Computed values

According to r2SCAN meta-GGA, the (100) surface plane of GaZnAg₃Mg [P2₁/m] (14.8-Å-thick slab) has a work function of 4.11 eV.

At the r2SCAN meta-GGA level, Ni(Al) in Al₃Pt₂Y [P6/mmm] (1 of 18 replaced) shows a lattice constant a of 5.347 Å, a lattice constant c of 4.191 Å, a mean distance from the doped site to its 8 nearest neighbours of 2.576 Å and a change in volume per atom of -0.913 %.

At the DFT (PBEsol) level, the (110) surface plane of cubic BaF₂ (4.3-Å-thick slab) shows an ionization potential of 6.90 eV.

According to r2SCAN meta-GGA, Vac(In)⁰ in ordered In₀.₂₅Ga₀.₇₅S [R3m] (simulation box of 32 atoms) (remark: doubtful) has a net spin moment of the cell of 0.998 μB.

According to DFT (PBEsol), the (001) surface of Ni4Al [I4/m] (5.3 Å film) has a surface energy of 2.56 J/m2.

According to HISS, PbSn₃Cu₂ [Pn3̄m] has a volume of 22.9 Å³/atom.

At the N12 level, O(S) (site 3 of 5) in Sn₄S₅SeTe₂ [Pm] (1 of 10 replaced) shows a density of states within about 0.4 eV of the Fermi level of 0.252 states/eV per atom.

At the r2SCAN meta-GGA level, a neutral Ag vacancy (next to 2 S) in Ag2TeS [Cmc21] (32-atom cell) shows a largest shift of a host atom of 0.111 Å.

At the r2SCAN meta-GGA level, the (010) surface of Ti5Nb [Amm2] (4.9 Å film) shows a surface energy of 1.90 J/m2.

At the HLE17 level, the (110) surface of Cs2NaScH6 [Fm-3m] (12.5 Å film) shows an electron affinity of 2.89 eV.

According to DFT (PBEsol), AgLaSb₂ [P4/nmm] has a volume of 25.5 Å³/atom.

According to SCAN, MgPtO3 [R3c] has an onset of strong absorption (10 per μm) of 2.388 eV, a reflectance at 589 nm of 30.73 %, a refractive index at 589 nm of 3.475, an extinction coefficient at 589 nm of 0.197, a refractive index at 193 nm of 1.221 and an extinction coefficient at 193 nm of 1.352.

At the HISS level, the (101̄0) surface plane of Co₃Ti₂Ge [P6₃/mmc] (4.2-Å-thick slab) shows a work function of 4.28 eV.

According to DFT (PBEsol), a neutral N vacancy in V4CP2N [P-3m1] (32-atom cell) has a density of states within about 0.4 eV of the Fermi level of 0.542 states/eV per atom.

At the r2SCAN-L level, Vac(Nb)⁰ (8-fold site) in hexagonal Nb₅Ge₃ (simulation box of 32 atoms) shows a density of states within about 0.4 eV of the Fermi level of 0.666 states/eV per atom.

According to HSE06 hybrid DFT, B₅N₄P [Imm2] has a calculated band gap of 1.42 eV.

At the DFT (PBEsol) level, LiYBaSe₃ [P2₁/m] shows an electron effective mass of 0.43 m_e.

At the DFT-LDA level, NbTaCdO₆ [Cm] shows a volume of 12.9 Å³/atom.

According to HSE06 hybrid DFT, a neutral Fe vacancy in YNb2Fe2 [I4/mmm] (25-atom cell) has a density of states within about 0.4 eV of the Fermi level of 0.661 states/eV per atom, a spin polarisation near the Fermi level of -11.18 %, a net spin moment of the cell of 9.397 μB and a largest spin moment on one atom of 3.339 μB.

At the HSE06 hybrid DFT level, Ga(Eu)⁰ in Ga₄Eu [I4/mmm] (supercell size: 25 atoms, chemical potential limit: Ga-rich) (remark: doubtful: it includes the strain energy of another functional's geometry) shows a formation energy of 0.56 eV.

At the SG4 level, the (001) surface of TaO2 [P21/c] (7.6 Å film) (remark: doubtful: it includes the strain energy of another functional's geometry) shows a surface energy of 1.20 J/m2.

At the DFT (PBEsol) level, Sc6Co3AsP2 [C2] shows a density of states within about 0.4 eV of the Fermi level of 0.718 states/eV per atom, a shear modulus (Hill average) of 60.35 GPa, a Young's modulus (Hill average) of 154.1 GPa, a highest zone-centre vibration of the computed cell of 346.9 cm⁻¹, an energy of mixing from Sc2CoAs and Sc2CoP in the Amm2 structure of 2.195 meV/atom and a Poisson's ratio (Hill average) of 0.277.

According to PBE0, Vac(I)⁰ (site 3 of 4) in I [C2] (24-atom supercell, referenced to the pure elements) (remark: doubtful: it includes the strain energy of another functional's geometry) has a formation energy of 0.77 eV.

According to HSEsol, the (010) surface plane of AlLiSe₂ [Pna2₁] (16.5-Å-thick slab) has an ionization potential of 6.90 eV.